Crystal; Symmetry; Theory; Net moment [μB per atom]
Fr5PdO2Se; P4/mmm; r2SCAN+rVV10; 0.11
Sr₆Co₃ScO₁₂; No. 1; r2SCAN+U; 0.00
Rb₄KZn₃F₁₂; No. 229; r2SCAN; 0.05
Cs₃Ce₃SnSe₈; No. 166; r2SCAN+rVV10; 0.15
AmPd₂Au₃; No. 191; r2SCAN; 0.00
Y4Ag3Zn; Pmm2; r2SCAN; 0.03
PdPt₃; No. 65; r2SCAN; 0.18
FeNiPd; No. 107; r2SCAN; 1.37